DFT results

GaSb (F-43m), interstitial H at the Sb core of the 30° Shockley partial, Burgers vector 1/6⟨112⟩, line along ⟨110⟩, glide plane (111), core structure: glide set, with its core atoms paired along the line, one defect per 17.3 Å of line
functional: r²SCAN
distance from H to its nearest atom (in the bulk, charge +1): 1.77 Å
Löwdin charge of H (in the bulk, charge +1): -0.09 e